First-principles data

amorphous InGaZnO4 of low density (5.24 g/cm³), Zn atom (bonded to 4 O at 1.89 to 2.22 Å), defect-free, quenched sample 3
functional: r2SCAN with semicore states
remark: such values missed their lab check; a learned potential made the glass
C_Q (e²qQ/h) of ⁶⁷Zn: 37.3 MHz

amorphous In-Zn oxide (In:Zn = 1:3), Zn atom (bonded to 5 O; 3.75 Å from the defect) at an O vacancy holding one H (charge -1; as H on metal; the missing O was bonded to 1 In and 3 Zn; nearest metals In at 1.4 Å, Zn at 1.8 Å, Zn at 2.1 Å, Zn at 2.7 Å and Zn at 3.3 Å)
functional: r2SCAN
remark: such values missed their lab check; a learned potential made the glass; it may ionize in a larger cell; metals trap two of the electrons, and in HSE06 such forms are almost never as stable as charge +1
C_Q (e²qQ/h) of ⁶⁷Zn: -12.2 MHz
EFG asymmetry parameter η: 0.64